Simulation summary

ScGe3Te6 (P2_1/m, #11) was studied in r2SCAN+rVV10, where its phonon mean free path at 50% cumulative lattice thermal conductivity at 300 K (BTE, r2SCAN) equals 7.8 nm and its 4-phonon to total scattering rate ratio for heat-carrying modes (phonon BTE, r2SCAN, 300 K) equals 10.5 %.